Compound, Case, Theory, Remark, ¹⁷O QCC (C_Q) [MHz]
a-InGaZnO₄ (cooling rate 270 K/ps), "O atom (bonded to 3 In; 3.35 Å from the defect) at an O vacancy (charge +2; the missing O was bonded to 1 In and 2 Zn; nearest metals Zn at 2.6 Å, Zn at 2.7 Å, In at 3.1 Å, Zn at 3.5 Å and Ga at 3.6 Å)", LAK on r2SCAN geometries, such values missed their lab check; a learned potential made the glass; includes a lasting rearrangement of the glass, 5.11